Computed values

HSE06-D3(BJ)//r2SCAN+rVV10 run on amorphous HfO₂ surface bearing 6.7 OH groups per nm², reaction O-H* + HfCl4 → O-HfCl3* + HCl at a full inhibitor layer of benzotriazole (bound by benzotriazole + OH* → C6H4N3* + H2O; 4.2 per nm²), less one molecule per cell,, lateral cell area: 1.19 nm² (remark: not checked against measurements; one patch of a glass that a learned potential made) finished: overall energy change of reaction from isolated reactants to isolated products = -0.76 eV
optB88-vdW//r2SCAN+rVV10 run on pristine (100) surface of TiN, reaction [C4H9S]* + Mo(CO)6 → [C4H9S]Mo(CO)5* + CO at a full inhibitor layer of butanethiol (bound by BuSH → C4H9S* + ½ H2; 5.6 per nm²), less one molecule per cell,, lateral cell area: 1.78 nm² (remark: not checked against measurements; the reference layer relaxed to a lower form) finished: adsorbed-product state energy with respect to the isolated reactants = 1.25 eV, overall energy change of reaction from isolated reactants to isolated products = 0.98 eV